Simulation summary

formula; symmetry; system; theory; remark; result
4H-SiC; P63mc; S on C's site next to vanadium (V, which isn't a vacancy) on Si's site, 4H polytype, charge +2, spin 1/2, on the quasi-cubic site of C and the quasi-cubic site of Si, about Cs symmetry, nucleus: Si with 4 C at 1.86 to 1.90 Å, 3.23 Å from the atom with the most spin, mean of 2 alike; PBEsol on HSE06 geometries; -; Voronoi atomic spin population ρ 0.005 electrons
gas-phase ligand-exchange reaction NbI5 + TiCl4 → NbClI4 + TiCl3I; -; -; transition-state theory with Eckart tunneling on PW6B95-D3(BJ)//ωB97X-D3(BJ); "not checked against measurements; overstated, as the saddle lies below the reactants"; "decadic logarithm of the reaction rate constant in cm³ per molecule per second at 100 °C in the high-pressure limit -13.2; decadic logarithm of the reaction rate constant in cm³ per molecule per second at 200 °C in the high-pressure limit -13.7; decadic logarithm of the reaction rate constant in cm³ per molecule per second at 300 °C in the high-pressure limit -14.1; decadic logarithm of the reaction rate constant in cm³ per molecule per second at 400 °C in the high-pressure limit -14.3"
aqueous conversion of [Hg(C2H4NO2)(OH)(H2O)] (distorted seesaw, singlet, ligand bound by 1 amine N and 1 carboxyl O) to [Hg(C2H4NO2)(OH)(H2O)2] (seesaw, singlet, ligand bound by 1 amine N); -; "balanced by liquid water; ligand, in any protonation state: glycinate"; r2SCAN-D4/SMD//B3LYP-D4 with no outer waters; not checked against measurements; standard Gibbs energy change (ΔG°, 25 °C) 18.0 kJ/mol
bare Pt(111); -; "Mo atom (in Cl3MoO; bonded to O and 3 Cl, and to Pt of the surface) of the adsorbed product of the step MoOCl4 → MoOCl3* + Cl*, coverage 0.94 per nm²"; PBEsol ΔSCF on r2SCAN+rVV10 geometries; "its lab check passed, but had no case like this; the program warned about the relaxation's electronic state; its calibration, in a metal, may not carry over; the product may have lower forms; about the mean of a spin-split line; less sure for a transition metal in a compound"; Mo 3d5/2 binding energy (referenced to the Fermi level, calibrated to one measured line) 229.18 eV
gaseous AsH2(NEtMe); -; name: (ethylmethylamino)arsine; ωB97M-V//ωB97X-D3(BJ); the ion is at best metastable; "As 4p contribution to the orbital occupied by the extra electron at the optimized anion geometry 42 %; N 2p contribution to the orbital occupied by the extra electron at the optimized anion geometry 40 %; H 1s contribution to the orbital occupied by the extra electron at the optimized anion geometry 8 %; fraction of the excess-electron orbital not spanned by the occupied free-atom shells at the anion equilibrium geometry 5 %"
O loss from adsorbed HCOOH to give CHOH* and O* on Ru(0001) after preadsorption of 1.9 C5H5 per nm²; -; A = 1.59 nm²; optB88-vdW//rev-vdW-DF2; "the same calculation in rev-vdW-DF2 missed its lab check on clean surfaces' barriers; an adsorbed state may be short-lived"; reverse Ea relative to isolated adsorbed products 1.27 eV
GaN; P63mc; Y on Ga's site at the threading mixed (a+c) dislocation, Burgers vector 1/3⟨11-23⟩, line along [0001], glide plane (1-100), lowest core structure found, one defect per 10.4 Å of line; HSE06 on r2SCAN geometries; "the same calculation in r2SCAN missed its lab check in Si; may not be converged with the cell's size"; dislocation binding energy of the defect with charge 0, positive if attractive 2.27 eV
amorphous multicomponent oxide with In, Ga and Zn cations in a mole ratio of 5:1:6; -; "H atom (neighbours Zn at 1.59 Å (which has 3 O), Zn at 1.68 Å (4 O); nearest O at 2.30 and 2.51 Å) at an O vacancy with one H 2.5 Å away (charge -1; as H on metal; the missing O was bonded to 2 In and 2 Zn; the metals nearest to the vacant site are In at 1.6 Å, In at 1.9 Å, In at 2.5 Å, Zn at 2.5 Å and Zn at 2.8 Å)"; LAK on r2SCAN geometries; "such values missed their lab check, which had only other elements; a learned potential made the glass; it may ionize in a larger cell; metals trap two of the electrons, and in HSE06 such forms are almost never as stable as charge +1; includes a lasting rearrangement of the glass"; "nuclear quadrupole coupling constant C_Q of ²H 0.071 MHz; asymmetry ηQ of the quadrupole coupling tensor 0.41"
uncovered (110) face of molybdenum; -; "surface Mo atom (bonded to 10 Mo, and to Br of the adsorbate; level with the adsorbate-free surface's top heavy atom; one of 3 alike) beside adsorbed atomic Br, adsorbate coverage of 0.89 per nm²"; RPBE ΔSCF on r2SCAN+rVV10 geometries; -; "Mo 3d5/2 binding energy (referenced to the Fermi level, calibrated to one measured line) 227.70 eV; Mo 3d5/2 binding energy shift relative to the substrate peak -0.20 eV"
ordered Hf0.5Zr0.5O2; P-1; cobalt interstitial (Co_i), ordered alloy; DFT-r2SCAN; a lower state may be missing; "number of unpaired electrons in the +4 charge state 3; number of unpaired electrons in the +3 charge state 2; number of unpaired electrons in the +2 charge state 1; number of unpaired electrons in the 0 charge state 1; number of unpaired electrons in the -1 charge state 0.0; local magnetic moment on the Co atom in charge state +4, within its PAW sphere 2.09 μ_B"
amorphous In-Ga-Zn oxide (In:Ga:Zn = 2:1:2); -; "O atom (bonded to 1 In, 1 Ga and 2 Zn; to 1 In and 2 Zn without the defect; 3.12 Å from the defect) at interstitial H (charge +1; as a hydroxyl; nearest metals Zn at 2.5 Å, Zn at 2.6 Å, In at 2.8 Å, In at 2.8 Å and In at 3.2 Å)"; LAK on r2SCAN geometries; "such values missed their lab check; a learned potential made the glass; includes a lasting rearrangement of the glass"; electric quadrupole coupling constant C_Q of the O-17 nucleus -2.72 MHz
α-cristobalite SiO2(101) slab with single (Q3) silanols at a coverage of 4.9 nm⁻²; -; "Si atom (in a molecule with no bond to the surface; bonded to 3 O and C) of intact adsorbed Si(nPr)(OMe)3, adsorbate coverage of 0.61 per nm²"; HSE06 ΔSCF on r2SCAN+rVV10 geometries; not checked against measurements; core-level Si 2p3/2 binding-energy shift (relative to Si bonded to 3 O and C in gaseous Si(nPr)(OMe)3) 0.96 eV